Task: estimate the r²SCAN+U result for rhombohedral Sr3YCoO6(10-11) (space group R-3c) (half a plane of O termination above Co and, on the other side, half a plane of O termination above O and Sr).
Answer: average surface energy 1.60 J m-2 and average isotropic surface stress (positive = tensile) -0.2 N/m

Task: estimate the r²SCAN with HSE06 band edges result for carbon at the phosphorus position (CP) in monoclinic Sr3Al2P4 (space group C2/c) (crystallographic site 8f, atomic coordinates (0.16, 0.08, 0.58)).
Answer: E_ZPL (electron capture, initial charge 0) 1.39 eV, lattice reorganization energy λ (e⁻ capture, initial q = 0) 0.47 eV, avg. phonon energy (e⁻ capture at q = 0) 35 meV, Huang–Rhys factor (lower bound) for electron capture in the 0 charge state 13.4, classical electron capture barrier for charge state 0 0.46 eV and luminescence band maximum for radiative capture of an electron by the defect with charge 0 0.93 eV

Q: What does HSE give for rhombohedral MnZr(BO3)2(0001) (space group R-3) (half a plane of Mn termination above BO3, from the bulk band edges)?
A: The VBM depth below vacuum is 5.69 eV.

Q: What does r²SCAN give for orthorhombic Y3Cu4Ge4(001) (space group Immm) (YGe2 termination above Y and, on the other side, Y termination above 2 Cu)?
A: The average surface energy is 1.57 J m-2 and the average isotropic surface stress (positive = tensile) is 1.4 N/m.